Simulation summary

| Compound | Case | Functional | Remark | Result |
|---|---|---|---|---|
| (2×2)-O_fcc/Ir(111) at θ_O = 0.25 | N atom (bonded to 2 H and N; donating an H bond to O) of intact adsorbed N2H4, θ = 0.98 nm⁻² | r2SCAN ΔSCF on r2SCAN+rVV10 geometries | - | core-level N 1s binding energy (from the Fermi level, calibrated to one measured line) 399.32 eV |
| amorphous HfO2 with 6.7 OH groups/nm² | N atom (bonded to 2 C and Hf; one of 2 alike) of intact adsorbed Hf(NMe2)4, θ = 0.84 nm⁻² | HSE06 ΔSCF on r2SCAN+rVV10 geometries | its lab check passed, but had no case like this; one small patch, and a learned potential made the glass; at best metastable, as a reacted form is lower; a bond of the surface opens | core-level N 1s binding energy (from the vacuum level of the adsorbate-free surface, calibrated to one measured line) 402.25 eV |
| Ru(0001) (clean surface) | N atom (bonded to 2 C and Sn; one of 2 alike) of intact adsorbed Sn(NMe2)4, θ = 0.99 nm⁻² | PBEsol ΔSCF on r2SCAN+rVV10 geometries | its lab check passed, but had no case like this; partly dissociated, with a bond stretched by over 18%; at best metastable, as a reacted form is lower | core-level N 1s binding energy (from the Fermi level, calibrated to one measured line) 397.44 eV |
| amorphous HfO2 and amorphous SiO2 between TiN(001) electrodes with 1.7 more O per nm² | N atom (bonded to 5 Ti at 2.11 to 2.17 Å and 1 Hf at 2.19 Å; in the electrode's outer plane against the amorphous HfO2) in a stack | LAK ΔSCF on r2SCAN geometries | atoms' shifts narrowly missed their lab check; one small model of the interface | core-level N 1s binding energy (from the Fermi level, calibrated to one measured line) 397.14 eV; core-level N 1s binding-energy shift (relative to the mean line inside the electrode) 0.02 eV |
| NH2/NH-terminated β-Si3N4(0001) with 6.0 NH2 nm⁻² and 6.0 NH nm⁻² | surface N atom (bonded to 2 H and Si, and to Al of the adsorbate; level with the adsorbate-free surface's top heavy atom; one of 2 alike) beside the adsorbed product of the step N-AlMe(OiPr)* + NH3 → N-Al(NH2)(OiPr)* + CH4 (earlier: AlMe2(OiPr) monomer binds at N-H and loses Me as CH4), θ = 0.67 nm⁻² | PBEsol ΔSCF on r2SCAN+rVV10 geometries | its lab check passed, but had no case like this; the product may have lower forms | core-level N 1s binding energy (from the vacuum level of the adsorbate-free surface, calibrated to one measured line) 402.65 eV; core-level N 1s binding-energy shift (relative to the substrate's own line) 2.10 eV |
| Cu(111) (clean surface) | N atom (bonded to N and 2 C, and to Cu of the surface) of intact adsorbed Me2NNH2, θ = 1.14 nm⁻² | PBEsol ΔSCF on r2SCAN+rVV10 geometries | its lab check passed, but had no case like this; the hole is probably overscreened in this small cell | core-level N 1s binding energy (from the Fermi level, calibrated to one measured line) 401.16 eV |
| dimer-reconstructed Si0.5Ge0.5(100) bearing OH on Si and H on Ge in all dimers, in an alternating left-right pattern along the row | N atom (in C6H18HfN3; bonded to 2 C and Hf; one of 3 alike) of the adsorbed product of the step O-H* + Hf(NMe2)4 → O-Hf(NMe2)3* + HNMe2, θ = 0.82 nm⁻² | HSE06 ΔSCF on r2SCAN+rVV10 geometries | its lab check passed, but had no case like this; one random arrangement of the alloy; the product may have lower forms | core-level N 1s binding energy (from the vacuum level of the adsorbate-free surface, calibrated to one measured line) 402.46 eV |
| gaseous tetrakis(dimethylamino)germane (Ge(NMe2)4) | N atom (bonded to 2 C and Ge; one of 4 alike), isolated-molecule calculation | HSE06 ΔSCF on r2SCAN+rVV10 geometries | - | core-level N 1s binding energy (from the vacuum level, calibrated to one measured line) 403.65 eV; core-level N 1s binding-energy shift (relative to N bonded to 3 H in gaseous NH3) -1.87 eV |
| gaseous (tert-butylimido)tris(ethylmethylamido)tantalum (Ta(NtBu)(NEtMe)3) | N atom (bonded to C and Ta), isolated molecule | r2SCAN ΔSCF on r2SCAN+rVV10 geometries | its lab check passed, but lacked some of these elements | core-level N 1s binding energy (from the vacuum level, calibrated to one measured line) 401.55 eV; core-level N 1s binding-energy shift (relative to N bonded to 3 H in gaseous NH3) -3.97 eV; initial-state part of the N 1s shift (relative to N bonded to 3 H in gaseous NH3) -1.02 eV; final-state (screening) part of the N 1s shift (relative to N bonded to 3 H in gaseous NH3) -2.95 eV |
| bare TiN(100) | surface N atom (bonded to 5 Ti, and to Si of the adsorbate; 0.3 Å above the adsorbate-free surface's top heavy atom) beside intact adsorbed SiCl4, coverage 0.86 per nm² | r2SCAN ΔSCF on r2SCAN+rVV10 geometries | its lab check passed, but had no case like this; at best metastable, as a reacted form is lower | core-level N 1s binding energy (from the Fermi level, calibrated to one measured line) 397.65 eV; core-level N 1s binding-energy shift (relative to the substrate's own line) 0.44 eV; initial-state part of the N 1s shift (relative to the substrate's own line) 0.10 eV; final-state (screening) part of the N 1s shift (relative to the substrate's own line) 0.34 eV |
| W(110) (clean surface) | N atom (bonded to 2 C, and to W of the surface) of intact adsorbed 1,2,4-triazole, θ = 0.88 nm⁻² | RPBE ΔSCF on r2SCAN+rVV10 geometries | its lab check passed, but had no case like this | core-level N 1s binding energy (from the Fermi level, calibrated to one measured line) 398.21 eV |
| α-cristobalite SiO2(101) with 4.9 single silanols per nm² | N atom (in C6H19HfN4; bonded to 2 C and Hf; one of 2 alike) of the adsorbed product of the step O-Hf(NEtMe)3* + N2H4 → O-Hf(NEtMe)2(NHNH2)* + HNEtMe (earlier: Hf(NEtMe)4 binds at O-H and loses NEtMe as HNEtMe), coverage 0.61 per nm² | HSE06 ΔSCF on r2SCAN+rVV10 geometries | its lab check passed, but had no case like this; the product may have lower forms | core-level N 1s binding energy (from the vacuum level of the adsorbate-free surface, calibrated to one measured line) 403.06 eV |
| bare CoSi2(111), ending in a Si-Co-Si trilayer | N atom (in C4H12NSi; bonded to 2 C and Si, and to Si of the surface) of reacted SiH3(NEt2) (split into C4H12NSi (on Co and Si) and H (on Co and Si)), coverage 0.91 per nm² | r2SCAN ΔSCF on r2SCAN+rVV10 geometries | its lab check passed, but had no case like this; other products may be lower | core-level N 1s binding energy (from the Fermi level, calibrated to one measured line) 399.07 eV |
| bare, unpassivated (001) surface of the C54 polymorph of TiSi2 | N atom (in C12H29N3Ta; bonded to C and Ta) of reacted Ta(NtBu)(NEt2)3 (split into C12H29N3Ta (on Si and Ti) and C4H10N (on Si and Ti)), θ = 0.64 nm⁻² | RPBE ΔSCF on r2SCAN+rVV10 geometries | its lab check passed, but had no case like this; the thin slab distorts; the surface is metastable, as it has a lower form; other products may be lower | core-level N 1s binding energy (from the Fermi level, calibrated to one measured line) 396.59 eV |
| bare monoclinic-phase ZrO2 (-111) substrate | N atom (in C6H18HfN3; bonded to 2 C and Hf, and to Zr of the surface; one of 2 alike) of the adsorbed product of the step Hf(NMe2)4 → Hf(NMe2)3* + NMe2*, θ = 0.75 nm⁻² | r2SCAN ΔSCF on r2SCAN+rVV10 geometries | its lab check passed, but had no case like this; the product may have lower forms | core-level N 1s binding energy (from the vacuum level of the adsorbate-free surface, calibrated to one measured line) 403.01 eV |
| metal-insulator-metal stack of monoclinic (010) HfO2 with (001) TiN electrodes and an additional oxygen dose of 7.5 × 10¹⁴ atoms/cm² | N atom (bonded to 6 Ti at 2.07 to 2.25 Å; 4.4 Å into the electrode from the electrode's outer plane) in a stack | PBEsol ΔSCF on r2SCAN geometries | atoms' shifts narrowly missed their lab check; one small model of the interface | core-level N 1s binding energy (from the Fermi level, calibrated to one measured line) 397.28 eV; core-level N 1s binding-energy shift (relative to the mean line inside the electrode) -0.01 eV; initial-state part of the N 1s shift (relative to the mean line inside the electrode) -0.01 eV; final-state (screening) part of the N 1s shift (relative to the mean line inside the electrode) 0.00 eV |
| clean AlN(10-10) | surface N atom (bonded to H and 3 Al; level with the adsorbate-free surface's top heavy atom; one of 2 alike) beside reacted H2O2 (split into O2 (on Al) and 2 × H (on N)), θ = 1.08 nm⁻² | r2SCAN ΔSCF on r2SCAN+rVV10 geometries | its lab check passed, but had no case like this; other products may be lower | core-level N 1s binding energy (from the vacuum level of the adsorbate-free surface, calibrated to one measured line) 402.22 eV; core-level N 1s binding-energy shift (relative to the substrate's own line) 1.11 eV; initial-state part of the N 1s shift (relative to the substrate's own line) 0.35 eV; final-state (screening) part of the N 1s shift (relative to the substrate's own line) 0.76 eV |
| amorphous Al2O3 with 7.2 OH per nm² | N atom (bonded to 3 C, and to Al of the surface) of intact adsorbed NMe3, coverage 0.90 per nm² | r2SCAN ΔSCF on r2SCAN+rVV10 geometries | one small patch, and a learned potential made the glass; the surface is metastable, as it has a lower form | core-level N 1s binding energy (from the vacuum level of the adsorbate-free surface, calibrated to one measured line) 405.75 eV |
| distorted cubic TaN(100) without adsorbates | N atom (in H4NSi2; bonded to 2 Si, and to Ta of the surface) of reacted trisilylamine (split into SiH2 (on N and Ta), 3 × H (on Ta) and H4NSi2 (on N and Ta)), θ = 0.65 nm⁻² | RPBE ΔSCF on r2SCAN+rVV10 geometries | its lab check passed, but had no case like this; the thin slab distorts; the surface is metastable, as it has a lower form; the slab is probably too thin, so it may be 0.4 eV off; other products may be lower | core-level N 1s binding energy (from the Fermi level, calibrated to one measured line) 397.08 eV; core-level N 1s binding-energy shift (relative to the substrate's own line) -1.37 eV |
| bare (100)-oriented germanium surface with asymmetric dimers in a primitive (2×2) pattern | N atom (in C6H18HfN3; bonded to 2 C and Hf, and to Ge of the surface) of the adsorbed product of the step Hf(NMe2)4 → Hf(NMe2)3* + NMe2*, θ = 0.78 nm⁻² | HSE06 ΔSCF on r2SCAN+rVV10 geometries | its lab check passed, but had no case like this; the product may have lower forms | core-level N 1s binding energy (from the vacuum level of the adsorbate-free surface, calibrated to one measured line) 403.93 eV |
| bare Mo(110) | N atom (bonded to 2 C and Sn, and to Mo of the surface; one of 2 alike) of intact adsorbed Sn(NMe2)4, coverage 0.89 per nm² | PBEsol ΔSCF on r2SCAN+rVV10 geometries | its lab check passed, but had no case like this; at best metastable, as a reacted form is lower | core-level N 1s binding energy (from the Fermi level, calibrated to one measured line) 398.22 eV |
| Rh(111) (clean surface) | N atom (in C8H24N4Ta; bonded to 2 C and Ta, and to Rh of the surface; one of 2 alike) of reacted Ta(NMe2)5 (split into C8H24N4Ta (on Rh) and C2H6N (on Rh)), θ = 1.01 nm⁻² | PBEsol ΔSCF on r2SCAN+rVV10 geometries | its lab check passed, but had no case like this; other products may be lower | core-level N 1s binding energy (from the Fermi level, calibrated to one measured line) 398.56 eV |
| bare a-InGaZnO4 | N atom (in C6H18N3Si; bonded to 2 C and Si, and to Zn of the surface) of reacted SiH(NMe2)3 (split into C6H18N3Si (on O and Zn) and H (on Ga)), θ = 0.86 nm⁻² | r2SCAN ΔSCF on r2SCAN+rVV10 geometries | its lab check passed, but had no case like this; one small patch, and a learned potential made the glass; other products may be lower | core-level N 1s binding energy (from the vacuum level of the adsorbate-free surface, calibrated to one measured line) 405.26 eV |
| gaseous bis(dimethylamino)dimethylsilane (SiMe2(NMe2)2) | N atom (bonded to 2 C and Si; one of 2 alike), isolated-molecule calculation | HSE06 ΔSCF on r2SCAN+rVV10 geometries | - | core-level N 1s binding energy (from the vacuum level, calibrated to one measured line) 403.68 eV; core-level N 1s binding-energy shift (relative to N bonded to 3 H in gaseous NH3) -1.84 eV |
| hydroxylated β-Ga2O3(010) surface with 5.8 terminal and 5.8 bridging OH groups per nm² | N atom (in C6H6N; bonded to H and C, and to Ga of the surface) of the adsorbed product of the step OH* + aniline → NHPh* + H2O, θ = 0.73 nm⁻² | HSE06 ΔSCF on r2SCAN+rVV10 geometries | its lab check passed, but had no case like this; the product may have lower forms | core-level N 1s binding energy (from the vacuum level of the adsorbate-free surface, calibrated to one measured line) 402.38 eV |
| GaN(10-10), with one NH2 on each top Ga and one H on each top N | surface N atom (bonded to 2 H and Ga; accepting 2 H bonds from N, donating an H bond to N; level with the surface's top heavy atom; one of 6 alike) | PBEsol ΔSCF on r2SCAN+rVV10 geometries | its lab check passed, but had no case like this | core-level N 1s binding energy (from the vacuum level, calibrated to one measured line) 401.98 eV; core-level N 1s binding-energy shift (relative to the substrate's own line) 0.75 eV |
| gaseous N,N'-diisopropyl-N'',N''-dimethylguanidine (Hguan) | N atom (bonded to 2 C), isolated molecule | r2SCAN ΔSCF on r2SCAN+rVV10 geometries | - | core-level N 1s binding energy (from the vacuum level, calibrated to one measured line) 402.65 eV; core-level N 1s binding-energy shift (relative to N bonded to 3 H in gaseous NH3) -2.87 eV; initial-state part of the N 1s shift (relative to N bonded to 3 H in gaseous NH3) -0.75 eV; final-state (screening) part of the N 1s shift (relative to N bonded to 3 H in gaseous NH3) -2.12 eV |
| gaseous tetrakis(dimethylamido)titanium (Ti(NMe2)4) | N atom (bonded to 2 C and Ti; one of 4 alike), isolated-molecule calculation | HSE06 ΔSCF on r2SCAN+rVV10 geometries | - | core-level N 1s binding energy (from the vacuum level, calibrated to one measured line) 402.90 eV; core-level N 1s binding-energy shift (relative to N bonded to 3 H in gaseous NH3) -2.62 eV |
| hydroxylated wurtzite ZnO(0001), with 5.6 bridging OH per nm² | N atom (in C6H18N3Sn; bonded to 2 C and Sn) of the adsorbed product of the step O-H* + Sn(NMe2)4 → O-Sn(NMe2)3* + HNMe2, coverage 0.92 per nm² | PBEsol ΔSCF on r2SCAN+rVV10 geometries | its lab check passed, but had no case like this; the slab has an unscreened polarization field; the slab's own field lowers the top's lines by roughly 0.2 eV against the substrate's; the product may have lower forms | core-level N 1s binding energy (from the vacuum level of the adsorbate-free surface, calibrated to one measured line) 401.28 eV |
| gaseous nitrogen (N2) | N atom (bonded to N; one of 2 alike), isolated-molecule calculation | r2SCAN ΔSCF on r2SCAN+rVV10 geometries | - | core-level N 1s binding energy (from the vacuum level, calibrated to one measured line) 409.88 eV; core-level N 1s binding-energy shift (relative to N bonded to 3 H in gaseous NH3) 4.36 eV; initial-state part of the N 1s shift (relative to N bonded to 3 H in gaseous NH3) 3.33 eV; final-state (screening) part of the N 1s shift (relative to N bonded to 3 H in gaseous NH3) 1.03 eV |
| gaseous tetrakis(dimethylamido)tin (Sn(NMe2)4) | N atom (bonded to 2 C and Sn; one of 4 alike), isolated molecule | HSE06 ΔSCF on r2SCAN+rVV10 geometries | - | core-level N 1s binding energy (from the vacuum level, calibrated to one measured line) 403.44 eV; core-level N 1s binding-energy shift (relative to N bonded to 3 H in gaseous NH3) -2.08 eV |
| gaseous tert-butylhydrazine (tBuNHNH2) | N atom (bonded to H, N and C), isolated-molecule calculation | PBEsol ΔSCF on r2SCAN+rVV10 geometries | - | core-level N 1s binding energy (from the vacuum level, calibrated to one measured line) 405.23 eV; core-level N 1s binding-energy shift (relative to N bonded to 3 H in gaseous NH3) -0.29 eV |